Within r2SCAN+D3(BJ), a 2D sheet of Sb4SeTe5 in C2/m, monoclinic (1L) is found to have an average distance from each atom to its closest neighbor of 2.993 Å, a thickness t measured between outermost atomic centres of 7.386 Å, an a-axis lattice constant of 4.218 Å and a cell parameter along the b axis of 7.306 Å.

Within DFT (PBEsol), a (010) slab of InN2Sc in C2/m, monoclinic (slab thickness = 6.5 Å) is found to have an average distance from each atom to its closest neighbor of 2.121 Å, a height difference between the highest and lowest nuclei in the film of 4.951 Å and a minimum nearest-neighbour distance of 2.030 Å.

A (001) slab of Al2CuPt in P21, monoclinic (slab thickness = 9.6 Å) was studied in DFT (PBEsol), where its average distance from each atom to its closest neighbor equals 2.485 Å, its height difference between the highest and lowest nuclei in the film equals 7.909 Å and its minimum nearest-neighbour distance equals 2.457 Å.

Within PBE+D3(BJ), a 2D sheet of 1T-CNb2S2 (2-layer slab) is found to have an average distance from each atom to its closest neighbor of 2.327 Å, a thickness t measured between outermost atomic centres of 14.14 Å and an average spacing between adjacent layers of 8.476 Å.

A (001) slab of monoclinic lanthanum tantalate in P21/c, monoclinic (slab thickness = 3.8 Å) was studied in DFT-LDA, where its average distance from each atom to its closest neighbor equals 1.949 Å, its height difference between the highest and lowest nuclei in the film equals 3.238 Å and its minimum nearest-neighbour distance equals 1.807 Å.

Within DFT (PBE), a (11-20) slab of AgAsBiI in R3m, rhombohedral (slab thickness = 8.3 Å) (remark: doubtful: the cells may differ in a second way, such as a distortion that only some of them made, so their differences needn't come from the stated change) is found to have an average distance from each atom to its closest neighbor of 2.664 Å, a height difference between the highest and lowest nuclei in the film of 7.918 Å and a minimum nearest-neighbour distance of 2.527 Å.

A (010) slab of Ge3PdPt5 in Amm2, orthorhombic (slab thickness = 11.8 Å) was studied in DFT (PBEsol), where its average distance from each atom to its closest neighbor equals 2.482 Å, its height difference between the highest and lowest nuclei in the film equals 9.941 Å and its minimum nearest-neighbour distance equals 2.368 Å.

The (11-20) surface of NiAs-type NiBi in P63/mmc (4.1 Å film) was studied in DFT (r2SCAN), where its average distance from each atom to its closest neighbor equals 2.563 Å, its height difference between the highest and lowest nuclei in the film equals 2.585 Å and its minimum nearest-neighbour distance equals 2.563 Å.

Within DFT (PBE), the (010) surface of Ta2NbTe6 in Cm (5.4 Å film) is found to have an average distance from each atom to its closest neighbor of 2.691 Å, a height difference between the highest and lowest nuclei in the film of 4.370 Å and a minimum nearest-neighbour distance of 2.588 Å.

The (100) surface of θ-Al2O3 in C2/m (5.7 Å film) was studied in DFT-LDA, where its average distance from each atom to its closest neighbor equals 1.777 Å, its height difference between the highest and lowest nuclei in the film equals 3.869 Å and its minimum nearest-neighbour distance equals 1.759 Å.

A (11-20) slab of Cd2FN in R-3m, rhombohedral (slab thickness = 6.9 Å) was studied in DFT (PBEsol), where its average distance from each atom to its closest neighbor equals 2.257 Å, its height difference between the highest and lowest nuclei in the film equals 5.077 Å and its minimum nearest-neighbour distance equals 2.173 Å.

A (110) slab of bcc indium (slab thickness = 8.1 Å) was studied in DFT (PBE), where its average distance from each atom to its closest neighbor equals 3.254 Å, its height difference between the highest and lowest nuclei in the film equals 5.287 Å and its minimum nearest-neighbour distance equals 3.254 Å.

The (11-20) surface of Sc2O3 in P-3m1 (10.1 Å film) was studied in DFT (PBEsol), where its average distance from each atom to its closest neighbor equals 2.016 Å, its height difference between the highest and lowest nuclei in the film equals 8.699 Å and its minimum nearest-neighbour distance equals 1.920 Å.

A 2D sheet of Bi2GeSe2Te2 in R3m, rhombohedral (2-layer slab) was studied in rev-vdW-DF2, where its average distance from each atom to its closest neighbor equals 2.928 Å, its thickness t measured between outermost atomic centres equals 24.64 Å and its average spacing between adjacent layers equals 13.68 Å.

A (100) slab of pyrite-type palladium diselenide (slab thickness = 6.2 Å) was studied in DFT (PBEsol), where its average distance from each atom to its closest neighbor equals 2.465 Å, its height difference between the highest and lowest nuclei in the film equals 4.627 Å and its minimum nearest-neighbour distance equals 2.440 Å.

A (10-10) slab of wurtzite gallium phosphide in P63mc, hexagonal (slab thickness = 10.1 Å) was studied in DFT (PBE), where its average distance from each atom to its closest neighbor equals 2.341 Å, its height difference between the highest and lowest nuclei in the film equals 8.293 Å and its minimum nearest-neighbour distance equals 2.275 Å.

A (110) slab of Mo3W in P4/mmm, tetragonal (slab thickness = 9.0 Å) was studied in DFT (PBE), where its average distance from each atom to its closest neighbor equals 2.667 Å, its height difference between the highest and lowest nuclei in the film equals 6.581 Å and its minimum nearest-neighbour distance equals 2.655 Å.

A sheet of Sb2SeTe2 in R3m (2 layers) was studied in PBE+D3(BJ), where its average distance from each atom to its closest neighbor equals 2.951 Å, its thickness t measured between outermost atomic centres equals 17.05 Å and its average spacing between adjacent layers equals 9.791 Å.

Within DFT (PBE), a (11-20) slab of CGa2S in R3m, rhombohedral (slab thickness = 3.5 Å) is found to have an average distance from each atom to its closest neighbor of 2.037 Å, a height difference between the highest and lowest nuclei in the film of 2.003 Å and a minimum nearest-neighbour distance of 1.938 Å.

Within PBE+D3(BJ), a 2D sheet of BiSb3Te6 in Cm, monoclinic (2-layer slab) is found to have an average distance from each atom to its closest neighbor of 2.905 Å, a thickness t measured between outermost atomic centres of 9.754 Å and an average spacing between adjacent layers of 6.125 Å.

Within DFT (PBE), a (11-20) slab of AuNiSn2 in P-3m1, trigonal (slab thickness = 8.3 Å) is found to have an average distance from each atom to its closest neighbor of 2.617 Å, a height difference between the highest and lowest nuclei in the film of 6.359 Å and a minimum nearest-neighbour distance of 2.571 Å.

Within DFT (PBEsol), a (11-20) slab of AlGaP2 in R3m, rhombohedral (slab thickness = 7.7 Å) is found to have an average distance from each atom to its closest neighbor of 2.332 Å, a height difference between the highest and lowest nuclei in the film of 6.239 Å and a minimum nearest-neighbour distance of 2.319 Å.

Within DFT (PBE), a (100) slab of rutile tin dioxide (slab thickness = 7.2 Å) is found to have an average distance from each atom to its closest neighbor of 2.047 Å, a height difference between the highest and lowest nuclei in the film of 6.968 Å and a minimum nearest-neighbour distance of 2.026 Å.

Within DFT (PBEsol), the (111) surface of L12 Ni3Pt in Pm-3m (6.2 Å film) is found to have an average distance from each atom to its closest neighbor of 2.502 Å, a height difference between the highest and lowest nuclei in the film of 4.151 Å and a minimum nearest-neighbour distance of 2.487 Å.

A 2D sheet of S2Se2SnZr in P2/m, monoclinic (2-layer slab) was studied in PBE+D3(BJ), where its average distance from each atom to its closest neighbor equals 2.612 Å, its thickness t measured between outermost atomic centres equals 9.188 Å and its average spacing between adjacent layers equals 5.936 Å.

Within DFT (PBEsol), a (110) slab of FeSi-type GaPt (slab thickness = 6.9 Å) is found to have an average distance from each atom to its closest neighbor of 2.486 Å, a height difference between the highest and lowest nuclei in the film of 5.758 Å and a minimum nearest-neighbour distance of 2.451 Å.

A sheet of 1T-VTe2 in P-3m1 (5 layers) was studied in PBE+D3(BJ), where its average distance from each atom to its closest neighbor equals 2.673 Å, its thickness t measured between outermost atomic centres equals 29.09 Å and its average spacing between adjacent layers equals 6.406 Å.

The (001) surface of rutile VO2 in P42/mnm (7.1 Å film) was studied in DFT (PBE), where its average distance from each atom to its closest neighbor equals 1.834 Å, its height difference between the highest and lowest nuclei in the film equals 5.664 Å and its minimum nearest-neighbour distance equals 1.768 Å.

A (001) film of Ni3In2Sb2 (about 10 Å thick (on the ordered crystal's own axes), with Pd for the outermost Ni) was studied in DFT (PBE), where its average distance from each atom to its closest neighbor equals 2.635 Å, its thickness t measured between outermost atomic centres equals 8.523 Å and its nearest-neighbour distance from a substitution site to the rest of the slab equals 2.683 Å.

Within DFT (PBE), a (11-20) slab of anti-CdI2-type dititanium oxide (slab thickness = 6.0 Å) is found to have an average distance from each atom to its closest neighbor of 2.026 Å, a height difference between the highest and lowest nuclei in the film of 4.273 Å and a minimum nearest-neighbour distance of 1.980 Å.

A (010) slab of Pb2ZrTiO6 (PZT 50/50) in Amm2, orthorhombic (slab thickness = 8.0 Å) was studied in DFT (PBEsol), where its average distance from each atom to its closest neighbor equals 2.014 Å, its height difference between the highest and lowest nuclei in the film equals 7.724 Å and its minimum nearest-neighbour distance equals 1.781 Å.

Within DFT (PBE), a (001) slab of B1 gallium nitride (slab thickness = 6.4 Å) is found to have an average distance from each atom to its closest neighbor of 2.113 Å, a height difference between the highest and lowest nuclei in the film of 4.276 Å and a minimum nearest-neighbour distance of 2.089 Å.